Q: What does PBEsol on HSE06 geometries give for Ga on Sn's site next to Sb on Sn's site in rutile SnO2 [P42/mnm] (charge +1, spin 1/2, about Cs symmetry, nucleus: Sn with 6 O at 2.07 Å, 4.66 Å from the atom with the most spin)?
A: The integrated spin magnetization in the atom's Voronoi volume is -0.001 electrons.

Task: estimate the PBEsol on HSE06 geometries result for F_O-La_Hf in monoclinic HfO2 (charge -1, spin 1/2, on the O site with 3 Hf at a mean 2.08 Å, about C1 symmetry, nucleus: Hf with 6 O at 2.07 to 2.28 Å and 1 F at 2.12 Å, with the most spin) (remark: this charge is never the stable one).
Answer: integrated spin magnetization in the atom's Voronoi volume 0.234 electrons

Task: estimate the DD-PBE0 on HSE06 geometries result for Ti_Si-O_i in 4H-SiC (4H polytype, charge -1, spin 1/2, on the quasi-cubic site of Si, about Cs symmetry, nucleus: Si with 4 C at 1.87 to 1.89 Å, 5.21 Å from the atom with the most spin) (remark: this charge is never the stable one; sensitive to the k-mesh).
Answer: integrated spin magnetization in the atom's Voronoi volume 0.007 electrons

Q: What does r2SCAN on HSE06 geometries give for Sr_Zr-v_O in monoclinic ZrO2 (charge -1, spin 1/2, on the O site with 3 Zr at a mean 2.09 Å, about C1 symmetry, nucleus: Zr with 6 O at 2.00 to 2.28 Å, 3.59 Å from the atom with the most spin)?
A: The integrated spin magnetization in the atom's Voronoi volume is 0.233 electrons.